Simulation summary

| Compound | Symmetry | System | Theory | Lattice constant c [Å] | Density [g/cm³] | Mean distance to the nearest neighbour [Å] | Shortest distance from N to its first shell of neighbours [Å] | Longest distance from N to its first shell of neighbours [Å] | Strain normal to the (100) plane [%] |
|---|---|---|---|---|---|---|---|---|---|
| scandium indium aluminum nitride (ScInAl₂N₄) | No. 115 | (100) plane strained biaxially by +2.4% | r2SCAN | 9.585 | 4.299 | 1.989 | 1.922 | 2.172 | -1.388 |